DFT results

the first transition state (TS1) along the pathway by which H3PO4 breaks the Si–N bond of Si(OH)3-NHCH3 (a cluster representing SiCN) in water (3 further explicit waters, etchant at 1 mol/L, associative path; at this point: Si-O forms) was studied in ωB97M-V/SMD//B3LYP-D4, where its Wiberg bond order (WBO) of the silicon–nitrogen bond to the leaving group equals 0.54, its intrinsic atomic orbital (IAO) charge on the Si center equals 1.90 e, its charge of the departing N atom in the intrinsic atomic orbital basis equals -0.64 e and its Wiberg bond order of the Si–O bond being formed equals 0.07. TS1 of Si(NH2)(OH)2-N(SiH3)2 + H2O (silicon nitride cluster model, Si–N cleavage, H3PO4-assisted, aq.) (3 further explicit waters, etchant at 1 mol/L, associative path; at this point: Si-O forms) was studied in ωB97M-V/SMD//B3LYP-D4, where its Wiberg bond order (WBO) of the silicon–nitrogen bond to the leaving group equals 0.76, its intrinsic atomic orbital (IAO) charge on the Si center equals 1.84 e, its charge of the departing N atom in the intrinsic atomic orbital basis equals -1.34 e and its Wiberg bond order of the Si–O bond being formed equals 0.17. Within ωB97M-V/SMD//B3LYP-D4, the first intermediate of Si–N bond scission in Si(NH2)3-NHBH2 (SiBN cluster model) by HF in water (3 further explicit waters, etchant at 1 mol/L, associative path; at this point: adduct) is found to have a Wiberg bond order (WBO) of the silicon–nitrogen bond to the leaving group of 0.66, an intrinsic atomic orbital (IAO) charge on the Si center of 1.78 e, a charge of the departing N atom in the intrinsic atomic orbital basis of -0.93 e and a Wiberg index of the Si–F bond just formed of 0.48. the fifth transition state in the aqueous cleavage of the Si-N bond of Si(NH2)2F-NHSiH3 (a cluster model of silicon nitride) by acetic acid (3 further explicit waters, etchant at 1 mol/L, associative path; at this point: H transfer) was studied in ωB97M-V/SMD//B3LYP-D4, where its Wiberg bond order (WBO) of the silicon–nitrogen bond to the leaving group equals 0.53, its intrinsic atomic orbital (IAO) charge on the Si center equals 1.79 e and its charge of the departing N atom in the intrinsic atomic orbital basis equals -1.00 e.